First-principles data

Crystal  Space group  Case  Method  Result
orthorhombic TiGeSi(110)  #43  film thickness 10.6 Å  optB86b-vdW  work function 4.42 eV
orthorhombic W2MoO9  #65  -  DFT (PBE)  bulk modulus 172 GPa